First-principles data

monoclinic ZrO2 in P21/c, Ga on Zr's site, net spin 3 μB at charge +2 and 2 μB at charge +1 / DD-r2SCAN (remark: the same atoms are lower as another defect; such values missed their lab check) / effective mode energy in charge state +2, one-dimensional +2/+1 configuration coordinate 35 meV / lattice relaxation energy in charge state +1, starting from the relaxed structure of charge state +2 1.26 eV / S (q = +1, from the q = +2 geometry) 30 / effective mode energy in charge state +1, one-dimensional +2/+1 configuration coordinate 38 meV / luminescence band width at 0 K for capture of an electron by the defect with charge +2 0.57 eV
rutile TiO2 in P42/mnm, Fe on Ti's site, net spin 3 μB at charge +1 and 4 μB at charge 0 / hybrid DFT (HSE06) (remark: one charge is never the lowest (negative U); the spin is unsure; a lower electronic state was found; depends on the cell's size; such values missed their lab check) / effective mode energy in charge state +1, one-dimensional +1/0 configuration coordinate 29 meV / lattice relaxation energy in charge state 0, starting from the relaxed structure of charge state +1 1.28 eV / S (q = 0, from the q = +1 geometry) 34 / effective mode energy in charge state 0, one-dimensional +1/0 configuration coordinate 33 meV / luminescence band width at 0 K for capture of an electron by the defect with charge +1 0.56 eV
rutile SnO2, Ga_Sn center, N↑ − N↓ equivalent to 1 μB at q = 0 and 0 μB at q = -1 / hybrid DFT (HSE06) (remark: such values missed their lab check) / effective mode energy in charge state 0, one-dimensional 0/-1 configuration coordinate 27 meV / lattice relaxation energy in charge state -1, starting from the relaxed structure of charge state 0 1.27 eV / S (q = -1, from the q = 0 geometry) 36 / effective mode energy in charge state -1, one-dimensional 0/-1 configuration coordinate 31 meV / luminescence band width at 0 K for capture of an electron by the defect with charge 0 0.53 eV
tetragonal SrTiO3 in I4/mcm, Cd_Ti center, N↑ − N↓ equivalent to 1 μB at q = -1 and 0 μB at q = -2 / hybrid DFT (HSE06) (remark: one charge is never the lowest (negative U); depends on the cell's size; may include a distortion of the host itself; such values missed their lab check) / effective mode energy in charge state -1, one-dimensional -1/-2 configuration coordinate 20 meV / lattice relaxation energy in charge state -2, starting from the relaxed structure of charge state -1 1.54 eV / S (q = -2, from the q = -1 geometry) 63 / effective mode energy in charge state -2, one-dimensional -1/-2 configuration coordinate 21 meV / luminescence band width at 0 K for capture of an electron by the defect with charge -1 0.53 eV